At the r2SCAN level, MgRuSbO6 [#102] shows a rate of change of the band gap with pressure of -7.0 meV/GPa, a calculated ∂E_g/∂(ln V) of 1.33 eV, a calculated derivative of the smallest direct gap with respect to ln V of 1.19 eV, a d ln M/d ln V of 0.12 and a bulk modulus of 189 GPa.
At the r2SCAN level, CaTm2S4 [#62] (remark: 4f levels left out) shows a rate of change of the band gap with pressure of -47.2 meV/GPa, a calculated ∂E_g/∂(ln V) of 3.34 eV, a calculated derivative of the smallest direct gap with respect to ln V of 3.34 eV and a bulk modulus of 70.7 GPa.
At the r2SCAN+rVV10 level, SrTa2S6 [#12] shows a rate of change of the band gap with pressure of -57.0 meV/GPa, a calculated ∂E_g/∂(ln V) of 2.63 eV, a calculated derivative of the smallest direct gap with respect to ln V of 1.86 eV and a bulk modulus of 46.0 GPa.
At the r2SCAN+U level, Sc2Cr2O7 [#12] shows a rate of change of the band gap with pressure of 0.7 meV/GPa, a calculated ∂E_g/∂(ln V) of -0.10 eV, a d ln M/d ln V of 0.28 and a bulk modulus of 154 GPa.
According to r2SCAN+rVV10, Bi2Ge2Se5 [P-3m1] has a rate of change of the band gap with pressure of -128 meV/GPa, a calculated ∂E_g/∂(ln V) of 4.88 eV, a calculated derivative of the smallest direct gap with respect to ln V of 4.88 eV and a bulk modulus of 38.2 GPa.
At the r2SCAN level, ZnGa2Se2S2 [#1] shows a rate of change of the band gap with pressure of 80.7 meV/GPa, a calculated ∂E_g/∂(ln V) of -3.82 eV, a calculated derivative of the smallest direct gap with respect to ln V of -3.82 eV and a bulk modulus of 47.4 GPa.
According to r2SCAN, Pr2O2Te [I4/mmm] (remark: 4f levels left out) has a rate of change of the band gap with pressure of 28.4 meV/GPa, a calculated ∂E_g/∂(ln V) of -2.13 eV and a bulk modulus of 75.0 GPa.
According to r2SCAN+rVV10, AuBO3 [#14] has a rate of change of the band gap with pressure of 9.2 meV/GPa, a calculated ∂E_g/∂(ln V) of -0.45 eV, a calculated derivative of the smallest direct gap with respect to ln V of -0.66 eV and a bulk modulus of 48.6 GPa.
At the r2SCAN+rVV10 level, C7H6Cl2O3S [P-1] shows a rate of change of the band gap with pressure of -77.7 meV/GPa, a calculated ∂E_g/∂(ln V) of 1.05 eV, a calculated derivative of the smallest direct gap with respect to ln V of 0.73 eV and a bulk modulus of 13.6 GPa.
According to r2SCAN+rVV10, ordered Ba0.25Ca0.75Te [#194] has a rate of change of the band gap with pressure of -58.9 meV/GPa, a calculated ∂E_g/∂(ln V) of 2.28 eV, a calculated derivative of the smallest direct gap with respect to ln V of 1.30 eV and a bulk modulus of 38.6 GPa.
At the r2SCAN level, AgPdInO4 [#74] shows a rate of change of the band gap with pressure of 6.5 meV/GPa, a calculated ∂E_g/∂(ln V) of -0.87 eV, a calculated derivative of the smallest direct gap with respect to ln V of -0.72 eV and a bulk modulus of 135 GPa.
At the r2SCAN+rVV10 level, C10H11BrO [#4] shows a rate of change of the band gap with pressure of -136 meV/GPa, a calculated ∂E_g/∂(ln V) of 1.48 eV, a calculated derivative of the smallest direct gap with respect to ln V of 1.31 eV and a bulk modulus of 10.9 GPa.